Calculated properties

NbNi2Al3 in P4/mmm by r²SCAN+rVV10 => density of states within about 0.2 eV of the Fermi energy 0.386 states/eV per atom
ZnTi₂N MAX phase, Sb_{Zn} defect, 1-in-8 replacement by rev-vdW-DF2 => density of states within about 0.4 eV of the Fermi energy 0.499 states/eV per atom
MnSb2 in Pa-3, (111) surface, 7.5 Å film by GGA-PBEsol => ⟨dNN⟩ 2.698 Å, extent of the slab's atomic coordinates along the surface normal 5.813 Å, min. internuclear distance 2.690 Å
rhombohedral Cu₂YMg₄ in R3̄m, Cᵢ (q = 0) defect, calculated in a cell of 28 atoms by GGA-PBEsol => density of states within about 0.4 eV of the Fermi energy 0.386 states/eV per atom
monoclinic AlZnMg₃ in C2/m, (100) face, 10.4 Å thick film by HSE (remark: doubtful: it includes the strain energy of another functional's geometry) => surface energy per unit area 0.6 J/m2
monoclinic Al₂Ga₃N₂SbP₂ in Cm by M11-L => theoretical energy band gap 0.0 eV
Sc5In2GaN8 in Cm, neutral In-on-Sc antisite (site 3 of 5), 32-atom cell, from the pure elements by SevenNet-l3i5+D3(BJ) (machine-learned potential) => defect formation enthalpy ΔHf 4.7 eV
MnPt4Ni5 in P4/m, (110) surface, 8.4 Å film by vdW-DF-cx (remark: doubtful: it includes the strain energy of another functional's geometry) => surface energy per unit area 3.1 J/m2
CuAlTe2 in I-42d, Pt substituting for Al, 1 in 10 by r²SCAN => lattice parameter along the a axis 6.058 Å, cell parameter along the c axis 11.87 Å, avg. dopant–NN distance (4 neighbors) 2.609 Å, relative change in volume per atom -0.620 %
rhombohedral InSc₄Y₃N₈ in R3m, V_{N} (q = 0) defect (site 3 of 8), calculated in a cell of 48 atoms by HSE (remark: doubtful) => theoretical largest energy gap near the Fermi level 0.773 eV
AlScO₃ perovskite in Pnma, Ca_{Sc} defect, 1-in-8 replacement by r²SCAN => substitutional energy 4.3 eV
tetragonal TiZr₃HfN₅ in I4mm, O_{N} defect (next to 1 Hf, 1 Ti and 4 Zr), 10% O doping by PBEsol+DMFT => long-time d-shell moment in the paramagnet (maximum over sites) 0.200 μ_B, largest instantaneous d-shell magnetic moment 1.474 μ_B
Pt5Ag3 in Amm2 by PET-OMAD-S (machine-learned potential) => formation enthalpy 0.0 eV/atom
ScSbSe2Te in Cm by PET-OMat-S+D3(BJ) (machine-learned potential) (remark: without LO-TO splitting) => highest optical phonon frequency at Γ 253 1/cm
orthorhombic Co₂FeHf₆N₆ in Fmmm by r²SCAN => formation enthalpy -1.6 eV/atom
defect chalcopyrite Ga₂ZnSe₄ in I4̄, Cd_{Zn} defect, 1-in-5 replacement by r²SCAN+rVV10 (remark: doubtful: it includes the strain energy of another functional's geometry) => substitutional energy 0.2 eV